Calculated properties

PBEsol on r2SCAN geometries run on V interstitial in a-WSi₂, largest-void insertion with ionic relaxation, mean of the per-site values (remark: not checked against measurements; a learned potential made the glass) finished: solution energy referenced to bulk V = -0.72 eV
r2SCAN on HSE06 geometries run on h-boron nitride (P6₃/mmc, no. 194), oxygen-hydrogen pair (O_N–Hᵢ), at the measured lattice, charge +1, spin 1/2, about Cs symmetry, nucleus: N with 3 B at 1.46 Å, 1.81 Å from the atom with the most spin (remark: in a test radical the isotropic part was over 25% off the all-electron value) finished: isotropic part of the nitrogen-14 hyperfine tensor = 25.7 MHz, nitrogen-14 anisotropic hyperfine parameter (A∥ − a)/2 = 9.54 MHz
r2SCAN on HSE06 geometries run on wurtzite gallium(III) nitride (P6₃mc, no. 186), zinc-vacancy pair (Zn_Ga–V_N), charge +1, spin 1/2, about Cs symmetry, nucleus: Ga with 4 N at 1.93 to 1.98 Å, 3.07 Å from the atom with the most spin, mean of 2 alike (remark: this charge is never the stable one; rough, as it's sensitive to the k-mesh; the isotropic part lacks core polarization; in a test radical the isotropic part was over 25% off the all-electron value) finished: gallium-69 contact hyperfine constant = 23.7 MHz, ⁶⁹Ga anisotropic hyperfine parameter b (A∥ = a + 2b) = 1.73 MHz
r2SCAN-D4/SMD//B3LYP-D4 with 12 explicit outer waters run on aqueous deprotonation step [Ru(C₁₀H₁₂N₂O₈)(H₂O)]⁻ → [Ru(C₁₀H₁₂N₂O₈)(OH)]²⁻ + H⁺, ligand, in any protonation state: ethylenediaminetetraacetate (remark: the same calculation in ωB97M-V/SMD missed its lab check; the method's mean absolute error on like measurements is 2.6 log units; a structure keeps a stray imaginary mode) finished: pKa (25 °C) = 6.1
TASK run on Si vacancy near the interface of a ZrO₂/SiO₂ stack on Si(001), 7.2 Å inside the Si from Si/SiO₂ interface 1 (top (001) face of Si), site with 4 bonds to Si (remark: one site in one model; a nearby site is lower; a lower state of another sort isn't counted; the defect moves or rebonds away from this site; the same calculation in HSE06 missed its lab check) finished: trap energy ET − EV for the 0/-1 transition, referenced to the Si valence band = 0.40 eV
binary-encounter-Bethe (BEB) theory on G0W0 levels//ωB97X-D3(BJ) run on gaseous BMe2(SiCl3), name: dimethyl(trichlorosilyl)borane (remark: not checked against measurements) finished: total ionization cross section at an incident electron energy of 100 eV = 20.4 Å², total ionization cross section at an incident electron energy of 200 eV = 15.7 Å², total ionization cross section at an incident electron energy of 500 eV = 8.94 Å², total ionization cross section at an incident electron energy of 1000 eV = 5.35 Å²
ωB97M-V/SMD//B3LYP-D4 run on reaction CH₃C(O)OOH + GeF(OH)(GeH₃)₂ → CH₃COOH + GeF(OH)(GeH₃)(OGeH₃) in aqueous solution, non-ionized species at 1 mol·L⁻¹ in pure water, solvent not modeled explicitly (remark: checked against only a few measurements) finished: ΔG of reaction (25 °C) = -379.2 kJ mol⁻¹, electronic energy change of the reaction = -385.7 kJ mol⁻¹
RPBE run on V at the Cu(111)/3C-SiC(111) coincidence interface with Si-terminated SiC, areal solute density 1/0.72 nm⁻², commensurate 13:9 surface cells, θ = 13.9°, ε(SiC) = -1.4%, -1.4% (remark: not checked against measurements; an idealized interface, with no sites tried inside the SiC) finished: segregation energy at the preferred site with respect to the substitutional position in bulk Cu (negative = exothermic) = -0.83 eV
HSE06-D3(BJ)//r2SCAN+rVV10 run on α-PdCl₂, (110) surface, reaction Pd(NMe3)2* + 2 Cl* → Pd vacancy + PdCl2(NMe3)2(g) at a top Pd atom (originally bonded to 4 Cl), simulation cell with a 1.55 nm² cross-section parallel to the surface (remark: not checked against measurements; a state may be metastable) finished: desorption energy (E_des) of the etch product = 2.84 eV
r2SCAN molecular dynamics run on H-capped Si(110) (one H per first-layer Si) functionalized with 9.6 F per nm² by displacement of H, recoil ejection of F from the surface, F atom 0.05 Å below the topmost atom, with 1 F-Si bond to the surface, 7.238 eV recoil along the outward surface normal, 1.25 nm² cell, 0 K, single trajectory finished: ΔE_pot(t = 6.52 fs) = 1.42 eV, ΔE_pot(t = 14.16 fs) = 3.07 eV, ΔE_pot(t = 23.58 fs) = 4.29 eV, ΔE_pot(t = 35.4 fs) = 5.14 eV, ΔE_pot(t = 49.9 fs) = 5.77 eV, ΔE_pot(t = 70.04 fs) = 6.11 eV
LAK ΔSCF on r2SCAN geometries run on amorphous In-Ga-Zn-O (In:Ga:Zn = 3:2:1), In atom (with a share of the trapped electrons; neighbours O at 2.12, 2.24, 2.25, 2.34 and 2.36 Å; nearest metal In at 2.87 Å; 3.97 Å from the defect) at interstitial H (charge -1; as a hydroxyl; nearest metals Ga at 2.3 Å, Zn at 2.6 Å, In at 2.7 Å, Ga at 2.7 Å and Ga at 3.0 Å) (remark: not checked against measurements; a learned potential made the glass; it may ionize in a larger cell; metals trap two of the electrons, and in HSE06 such forms are almost never as stable as charge +1; without the cell's charged background, about 0.2 eV higher per unit of positive charge) finished: In 3d chemical shift in binding energy, referenced to the average of all In sites in the defect-free film = -0.57 eV
HSE06 (partly with r2SCAN force constants) + T-matrix and Boltzmann transport run on wurtzite ZnO (P63mc), interstitial Mg, charge +2, no free-carrier scattering, 1e20 defects/cm³, 300 K, relaxation-time approximation (remark: the same calculation in r2SCAN missed its lab check on dopants that give free carriers; the defect's scattering is probably a little low; rough, as an atom is too loosely held to be harmonic) finished: upper cutoff frequency for 50% of the cumulative phonon thermal conductivity = 1.9 THz, phonon mean free path at 50% cumulative thermal conductivity = 130 nm
PBE0-D3(BJ)/SMD//B3LYP-D4 run on Si-H bond of Si(SiH₃)(OH)₂-H, a model cluster for silicon, oxidized by aqueous H₂O₂ in the presence of NH₃, nonconcerted oxidation, 3 additional explicit H₂O, 1 M preformed etchant complex (remark: this method missed its lab check; the change with temperature is unreliable) finished: base-10 logarithm of the per-bond Eyring rate in s⁻¹ at 80 °C and a pre-associated etchant concentration of 1 mol L⁻¹ = 2.8
r2SCAN+rVV10//rev-vdW-DF2 run on the reaction MoCp(CO)2(NO)* + O* → Mo(cyclo[CCHCHCHCH])(CO)2(NO)* + OH* on Mo(321) precovered with 10.8 O per nm², 1.67 nm² cell (remark: the same calculation in rev-vdW-DF2 missed its lab check on clean surfaces' barriers; the clean surface's cell may differ in width) finished: transition-state energy relative to that on the clean surface, both referenced to the gas phase = 4.95 eV
rev-vdW-DF2//r2SCAN+rVV10 run on clean Ge(111)-(2×2) with adatoms, reaction Ge2H6(g) → Ge2H5* + H* (dissociative adsorption; Ge2H5 goes to the Ge adatom and H to the Ge rest atom) at an adatom and the nearest rest atom (bare Ge and bare Ge), cell cross-section 1.66 nm² parallel to the surface (remark: r2SCAN+rVV10 missed its lab check on barriers; a lower path may exist) finished: activation energy with respect to the adsorbed reactant = 0.93 eV, apparent activation energy (TS relative to the separated reactants) = 0.58 eV, activation energy for the back reaction = 1.43 eV, overall activation energy, largest rise from any state to a later one = 0.93 eV
LAK on r2SCAN geometries run on amorphous In-Ga-Zn oxide (In:Ga:Zn = 1:3:6), Ga atom (bonded to 4 O; 3.36 Å from the defect) at interstitial H (charge -1; as a hydroxyl; nearest metals Zn at 2.3 Å, Zn at 2.3 Å, Zn at 2.6 Å, Zn at 2.7 Å and In at 2.8 Å) (remark: such values missed their lab check; a learned potential made the glass; metals trap two of the electrons, and in HSE06 such forms are almost never as stable as charge +1) finished: nuclear quadrupole coupling constant C_Q of ⁷¹Ga = -19.0 MHz